Formula & Space group & Case & Theory & Remark & Result \\
\hline
TaAl3 & I4/mmm & D022 structure, in shear on (110) along [1-10], other stresses relaxed & DFT-PBEsol & not checked against measurements; in r2SCAN an instability sets in before the peak & γ$_{eng}$ at τ$_{peak}$ 17.5 % \\
first TS of the aqueous Cd(OH)(H$_2$O)$_2$-SH + HCl reaction (Cd-S bond breaking, cluster model of CdS) & - & 3 further explicit waters, etchant at 1 mol/L, its parts already together, a path on which the metal first binds the new group; at this point: Cd-Cl forms & ωB97M-V/SMD//B3LYP-D4 & - & Cd-S WBO (bond to leaving group) 0.37; intrinsic atomic orbital partial charge on the central cadmium atom 1.47 e; IAO-derived partial atomic charge on the S being displaced -0.77 e; WBI of the forming Cd–Cl bond 0.07 \\
amorphous Ga-Zn-O with Ga:Zn = 1:5 & - & Zn atom (with a share of the trapped electrons; neighbours O at 1.94 and 2.19 Å; nearest metal Zn at 2.51 Å; 3.98 Å from the defect) at interstitial H (charge -1; as a hydroxyl; nearest metals Zn at 2.3 Å, Zn at 2.5 Å, Zn at 2.8 Å, Zn at 3.0 Å and Zn at 3.4 Å) & DFT-r2SCAN & not checked against measurements; a learned potential made the glass; metals trap two of the electrons, and in HSE06 such forms are almost never as stable as charge +1; includes a lasting rearrangement of the glass; without the cell's charged background, about 0.2 eV higher per unit of positive charge; with the core hole its sign may differ & ΔE$_B$(Zn 1s, initial state) with respect to the pristine-film Zn average 0.88 eV; initial-state chemical shift of the Zn 1s XPS binding energy from the same atom's defect-free value 0.73 eV \\
breaking of the Ge-H bond by aqueous NH$_2$O⁻ in germanium modeled as the cluster GeH$_2$(GeH$_3$)-H & - & 3 further explicit waters, etchant at 1 mol/L, associative path & r2SCAN-D4/SMD//B3LYP-D4 & this method missed its lab check; the change with temperature is unreliable; ωB97M-V's barriers for Ge and SiGe are far above those from measured etch rates & log10 of the pseudo-first-order Eyring rate constant per bond in s⁻¹ at 80 °C and 1 mol/L etchant -6.4 \\
amorphous oxide with a metal composition of In:Ga:Zn = 2:3:1 & - & nearest metal to an H on metal at interstitial H (charge -1) & HSE06 ΔSCF on r2SCAN geometries & not checked against measurements; a learned potential made the glass; without the cell's charged background, about 0.2 eV higher per unit of positive charge; some sites aren't minima in HSE06; some sites include a lasting rearrangement of the glass; most sites probably have a lower form & average In 3d chemical shift at 11 indium sites from the mean indium binding energy in the defect-free film -0.08 eV; minimum In 3d core-level binding-energy shift over 11 In sites (relative to the In mean in the defect-free film) -0.56 eV; In 3d core-level binding energy shift relative to the In average in the defect-free film (maximum over 11 sites where the atom is In) 0.62 eV; mean core-level binding-energy shift ΔE$_B$ of In 3d (5 sites bonded to 4 O and 1 H, zero at the In average of the defect-free film) 0.00 eV; mean core-level binding-energy shift ΔE$_B$ of In 3d (6 sites bonded to 5 O and 1 H, zero at the In average of the defect-free film) -0.16 eV \\
perovskite CaTiO$_3$ supercell of 8 formula units with 2 Ca replaced by Gd and another 1 Ca removed & - & lowest arrangement found, stress-free, space group Pm, pseudocubic axes a ≤ b ≤ c & DFT (LDA) & not checked against measurements; the perovskite cell's tilts and polarity may come from its cation order; includes local shifts around the defects & mean Ti polar displacement ⟨u$_a$⟩ 0.000 Å; average b-axis polar displacement of titanium atoms 0.026 Å; average polar shift of Ti in the c direction 0.074 Å \\
NbC & Fm-3m & Ni on Nb's site, rich limits set by the pure elements or spontaneous vacancies, ignoring other compounds & optB86b-vdW on r2SCAN geometries & not checked against measurements & dissolution energy of Ni from bulk Ni (Nb-rich) 2.77 eV; dissolution energy of Ni from bulk Ni (C-rich) 2.65 eV \\
interstitial H in amorphous In-Ga-Zn oxide (In:Ga:Zn = 2:1:2) & - & 161-atom sample no. 7 & HSE06 (relaxed in HSE06) + transition-state theory with r2SCAN prefactors & a learned potential made the glass; the activation energy is too high, to judge by measurements & defect diffusivity at 100 °C in charge state +1, as log10(D in cm²/s) -17.8; defect diffusivity at 200 °C in charge state +1, as log10(D in cm²/s) -14.3; defect diffusivity at 300 °C in charge state +1, as log10(D in cm²/s) -12.0; defect diffusivity at 400 °C in charge state +1, as log10(D in cm²/s) -10.3 \\
cluster of 2 niobium atoms on an octahedrally coordinated (1T) SnS$_2$ monolayer & - & lowest form found, including any reaction with the surface & rev-vdW-DF2 & the same calculation in r2SCAN+rVV10 missed its lab check; it reacts with the surface, and a lower structure may well be missing; the program warned about an electronic state & E$_b$/n relative to isolated gas-phase atoms (positive = bound) 7.43 eV \\
clean Ru(0001) & - & C atom (bonded to 2 H, N and C; one of 6 alike) of intact adsorbed Ta(NtBu)(NEt2)3, coverage 0.63 per nm² & PBEsol ΔSCF on r2SCAN+rVV10 geometries & not checked against measurements & core-level C 1s binding-energy shift (relative to C bonded to 2 H, N and C in gaseous Ta(NtBu)(NEt2)3, a mean over 6 such atoms, after adding the adsorbate-free surface's work function) -0.18 eV \\
hydroxylated monoclinic HfO$_2$(001) surface (7.6 bridging OH/nm²) & - & O atom (bonded to H and C; donating an H bond to O) of intact adsorbed acetic acid, coverage 0.95 per nm² & HSE06 ΔSCF on r2SCAN+rVV10 geometries & its lab check passed, but had no case like this; at best metastable, as a reacted form is lower & O 1s BE (vs. E$_{vac}$ of the adsorbate-free surface, one-point calibration to experiment) 538.99 eV; O 1s binding energy shift relative to the substrate peak 3.68 eV \\
lanthanum interstitial in amorphous SrTiO$_3$ & - & Fermi level at mid-gap & PBEsol on r2SCAN geometries & not checked against measurements; a learned potential made the glass & minimum-energy charge state q 3 e \\
bare α-Al2O3(0001) & - & Cl atom (bonded to Al of the surface) of reacted SiMe2Cl2 (split into C2H6ClSi (on O) and Cl (on Al)), coverage 0.73 per nm² & r2SCAN ΔSCF on r2SCAN+rVV10 geometries & not checked against measurements; other products may be lower & core-level Cl 2p3/2 binding-energy shift (relative to Cl bonded to Si in gaseous SiMe2Cl2) -2.78 eV; initial-state part of the Cl 2p3/2 shift (relative to Cl bonded to Si in gaseous SiMe2Cl2) -2.00 eV; final-state (screening) part of the Cl 2p3/2 shift (relative to Cl bonded to Si in gaseous SiMe2Cl2) -0.78 eV \\
amorphous In-Ga-Zn oxide (In:Ga:Zn = 1:1:2) & - & In atom (bonded to 5 O; to 6 O without the defect; 2.06 Å from the defect) at an O vacancy (charge 0; the missing O was bonded to 1 In and 2 Zn; nearest metals Zn at 1.6 Å, Zn at 1.6 Å, In at 2.1 Å, Zn at 2.8 Å and In at 3.0 Å) & HSE06 on r2SCAN geometries & such values missed their lab check, which had only other elements; a learned potential made the glass & quadrupole coupling constant C_Q of ¹¹⁵In -130 MHz \\
gaseous Ni(CO)(CNMe) & - & name: carbonyl(methyl isocyanide)nickel & binary-encounter-Bethe (BEB) theory on G0W0 levels//ωB97X-D3(BJ) & not checked against measurements & maximum total electron ionization cross section σ$_{max}$ 15.6 Å²; electron energy E$_{max}$ at peak ionization cross section 92 eV \\
zinc-blende gallium arsenide & F-43m, no. 216 & Si-Ga pair ($\mathrm{Si_{As}}$–$\mathrm{Ga_{As}}$), in its lowest form at each charge & DD-r2SCAN & the spin is unsure & relaxation volume at charge +1, Fermi level at the top of the valence band 6.1 Å^3; Ω$_{rel}$ for q = +1 with E$_F$ at the conduction-band minimum 24.4 Å^3; (dE_f/dε_∥)_min over orientations, (001) biaxial strain, tension positive, q = +1, E$_F$ = E$_{VBM}$ -51 meV/%; maximum dE_f/dε over defect orientations for biaxial tensile strain in the (001) plane, q = +1, E$_F$ at the VBM 3 meV/%; dE_f/dε for uniaxial stress ∥ [110] (ε > 0 in tension, q = +1, E$_F$ = E$_{VBM}$, min. over orientations) -35 meV/%; max ∂E$_{form}$/∂ε for [110] uniaxial stress, tension positive, maximum taken over orientations, charge state q = +1, ε$_F$ = VBM 37 meV/% \\